Simulation summary

* perovskite rubidium manganese fluoride: DFT-r2SCAN (remark: not the ground state) largest spin moment on one atom 4.633 μB